Calculated properties

When InNaSe (P4/mmm) is calculated with SevenNet-0 (machine-learned potential), the polycrystalline shear modulus in the Voigt-Reuss-Hill approximation is 6.53 GPa, the VRH Young's modulus is 16.17 GPa, the elastic constant C11 is 21.28 GPa, the elastic constant C12 is 12.23 GPa, the elastic constant C13 is -2.82 GPa and the elastic constant C33 is 36.96 GPa.
When monoclinic Pd₃Ni₅Si₈ (Cm, #8) is calculated with PET-OMat-S (machine-learned potential), the polycrystalline shear modulus in the Voigt-Reuss-Hill approximation is 58.49 GPa and the VRH Young's modulus is 155.7 GPa.